Computed values

crystal & symmetry & case & theory & remark & result \\
\hline
ZnGaInO4 & P2/m & complex of an indium vacancy and a gallium-on-zinc antisite defect (V_In–Ga_Zn), Ga and Zn ordered in rows, charge -1, spin 1/2, on the In site with 6 O at a mean 2.19 Å, about Cs symmetry, nucleus: In with 6 O at 2.10 to 2.27 Å, 2.22 Å from the atom with the most spin, mean of 2 alike & PBEsol on HSE06 geometries & - & C_Q(¹¹⁵In) 135 MHz; N↑ − N↓ in the atom's Voronoi cell -0.004 electrons \\
bixbyite In2O3 & - & iron atom occupying an indium lattice site (Fe_In), charge +1, spin 2, on the In site with 6 O at a mean 2.19 Å, about C2 symmetry, nucleus: In with 6 O at 2.12 to 2.29 Å, 3.33 Å from the atom with the most spin, mean of 2 alike & HSE06 hybrid DFT & the sign means little, as η is near 1 & C_Q(¹¹⁵In) 121 MHz; η_EFG 0.97 \\